Crystal; Case; Method; Remark; EB(Al 2p3/2) − EB(Al 2p3/2 of Al bonded to 3 I in gas-phase AlI3) [eV]
hydroxylated α-Al2O3 (0001) facet with bridge-bonded OH at a surface concentration of 15.3/nm²; Al atom (bonded to 3 I, and to 3 O of the surface) of intact adsorbed AlI3, adsorption density 0.73 nm⁻²; PBEsol ΔSCF on r2SCAN+rVV10 geometries; not checked against measurements; -2.93